Computed values

| crystal | symmetry | case | method | remark | result |
|---|---|---|---|---|---|
| MnZnSe<sub>2</sub> (manganese zinc selenide) | R-3m | - | MACE-MPA-0 (machine-learned potential) | not the ground state | lowest optical phonon at the zone centre (negative if imaginary) 60.77 cm⁻¹ |
| In<sub>2</sub>S (indium sulfide) | Cmcm | -3% biaxial strain parallel to (001) | r²SCAN | - | lowest optical phonon at the zone centre (negative if imaginary) -55.31 cm⁻¹ |
| La<sub>3</sub>ZnAl<sub>3</sub>Si<sub>2</sub> (lanthanum zinc aluminum silicide) | P-62m | - | PET-OMat-S (machine-learned potential) | - | lowest optical phonon at the zone centre (negative if imaginary) 81.08 cm⁻¹ |
| Rb<sub>2</sub>KTeH | P4/mmm | - | PET-OMat-S (machine-learned potential) | - | lowest optical phonon at the zone centre (negative if imaginary) 31.98 cm⁻¹ |
| BaPtSn2Si | I4mm | - | HSE06 | - | lowest optical phonon at the zone centre (negative if imaginary) 89.35 cm⁻¹ |
| SrLu<sub>2</sub>O<sub>4</sub> (strontium lutetium oxide) | Fd-3m | - | r²SCAN | - | lowest optical phonon at the zone centre (negative if imaginary) 80.76 cm⁻¹; mean lattice thermal conductivity at 300 K 12.20 W/(m K); mean lattice thermal conductivity at 300 K with a single isotope of each element 12.21 W/(m K) |
| CdSiN2 | I-42d | +2.4% biaxial strain in the (001) plane | HSE06 | - | lowest optical phonon at the zone centre (negative if imaginary) 123.8 cm⁻¹ |
| In<sub>3</sub>AlSbN<sub>3</sub> | Pmm2 | - | HSE06 | - | lowest optical phonon at the zone centre (negative if imaginary) 72.01 cm⁻¹ |